DFT results

a-In–Ga–Zn–O with cation ratio In:Ga:Zn = 2:1:3, Zn atom (bonded to 4 O; 3.94 Å from the defect) at an O vacancy (charge 0; the missing O was bonded to 1 In, 1 Ga and 2 Zn; nearest metals Zn at 1.6 Å, Zn at 1.6 Å, In at 2.0 Å, Ga at 2.3 Å and Zn at 3.3 Å) by LAK on r2SCAN geometries (remark: such values missed their lab check; a learned potential made the glass) => nuclear quadrupole coupling constant C_Q of ⁶⁷Zn 22.2 MHz
CuBr(110) slab, reaction Cu* + CO(g) → Cu(CO)* at a top Cu atom (originally bonded to 3 Br), surface unit cell of 1.78 nm² by HSE06-D3(BJ)//r2SCAN+rVV10 (remark: not checked against measurements; the whole slab distorted, so it may not be the real surface) => energy of reaction for ligand uptake -0.80 eV
Si, substitutional Te atom next to a substitutional S atom, lowest-energy configuration for each charge state by DD-r2SCAN => relaxation volume ΔV_rel of the 0 charge state 10.3 Å³, slope of the defect formation energy versus biaxial strain in the (001) plane (tensile positive) for charge state 0 -81 meV/%, rate of change of the formation energy with uniaxial-stress tensile strain along [110], q = 0, lowest value over orientations -52 meV/%, strain derivative of the defect formation energy for uniaxial stress along [110] (tensile strain positive), charge state 0, maximum over defect orientations -24 meV/%
hydroxylated (-111) surface of monoclinic ZrO2 with 4.5 bridging OH groups per nm², Cl atom (in ClP; bonded to P; accepting an H bond from O) of reacted PCl3 (split into ClP (on O) and 2 × Cl (on Zr)), adsorbed at an areal density of 0.75/nm² by r2SCAN+rVV10 (remark: other products may be lower) => d(Cl–P) 2.21 Å, H···A hydrogen-bond length (accepted from O) 2.01 Å, vertical distance above the highest heavy atom of the adsorbate-free surface 1.6 Å
Si2Cl6* → SiCl2SiCl3* + Cl* on Ni/Si-terminated NiSi(111) with 1.7 preadsorbed CH2CHCH2 per nm², 1.16 nm² surface supercell by r2SCAN+rVV10//rev-vdW-DF2 (remark: the same calculation in rev-vdW-DF2 missed its lab check on clean surfaces' barriers) => Ea from the adsorbed reactant 0.72 eV, saddle-point energy with respect to the gaseous reactant 0.06 eV, transition-state destabilisation relative to the clean surface, both energies referenced to the gas (positive = less stable) 0.11 eV
elementary step CpZrCl3* + AlI3* → CpZrCl2* + AlClI3* on ZrAl3(110) (D0_23, Al-terminated) by harmonic transition-state theory on RPBE//rev-vdW-DF2 (remark: the saddle has no imaginary mode on a rigid slab; the saddle is mainly another motion than the bond's breaking; further bonds break past the saddle) => log10 k_fwd (s⁻¹ per site, unit coverages) at 200 °C 5.0, log10 k_fwd (s⁻¹ per site, unit coverages) at 300 °C 6.2, log10 k_fwd (s⁻¹ per site, unit coverages) at 400 °C 7.0, log10 of the backward rate constant in site⁻¹ s⁻¹ at 300 °C and unit coverages 8.3
short-circuited metal-ferroelectric-metal capacitor with (001)-oriented Pca21 Hf0.5Zr0.5O2 and TaC(110) electrodes, film thickness 8 cation planes, ordered cation arrangement, misfit strain taken up by rock-salt TaC, sharp interfaces, no domain walls, P measured from cubic fluorite by RPBE on r2SCAN+rVV10 geometries (remark: the same calculation in r2SCAN+rVV10 missed its lab check; includes any change in the interface's bonding) => switching-induced shift of the electron injection barrier (P away from minus toward the electrode) 1.12 eV
initially bare Nb(110), after adsorbing 1.1 H per nm², reaction 1/2 H2(g) → H(surface), 0.92 nm² cell by r2SCAN+rVV10 (remark: this method missed its lab check) => average reaction energy from zero to this coverage -1.07 eV
bare TiN(100), F atom (in F5W; bonded to W, and to Ti of the surface; one of 4 alike) of the adsorbed product of the step WF6 → WF5* + F*, coverage 0.86 per nm² by r2SCAN ΔSCF on r2SCAN+rVV10 geometries (remark: its lab check passed, but had no case like this; the program warned about the relaxation's electronic state; the product may have lower forms) => BE(F 1s) relative to the Fermi edge with single-line experimental calibration 685.10 eV
additional Cl atom in a-Ru70Ta30, averaged over structural models, excluding tunneling by RPBE + harmonic transition-state theory on rescaled r2SCAN geometries and vibrations (remark: not checked against measurements; a most stable site has a host atom moved to another place, and a lower one may have been missed; an unconverged hop may be higher; for H in metallic glasses such barriers are mostly above the measured ones; a learned potential made the glass; may be off by several orders of magnitude) => common logarithm of the diffusion coefficient D (m² s⁻¹) at 25 °C -38.1, common logarithm of the diffusion coefficient D (m² s⁻¹) at 100 °C -31.8, common logarithm of the diffusion coefficient D (m² s⁻¹) at 400 °C -20.8
crystalline SiGe (F-43m) containing 6.25 Cd_Ge impurities per hundred Ge sites (1.5×10²¹ cm⁻³), ordered alloy, neutral dopants in a periodic supercell, undoped r2SCAN lattice parameters, -43m site symmetry by r²SCAN (remark: not checked against measurements) => average bond length around Cd 2.504 Å, Cd off-center displacement 0.00 Å, average nearest-neighbor distance of the replaced atom in the undoped crystal 2.402 Å
CH3C(ads) → CH2C(ads) + H(ads) on Al/Cu-terminated η2-CuAl(001) in the b < c < a axis setting by rev-vdW-DF2 (remark: not checked against measurements) => reaction energy relative to isolated adsorbed species, without coadsorbate interactions 0.47 eV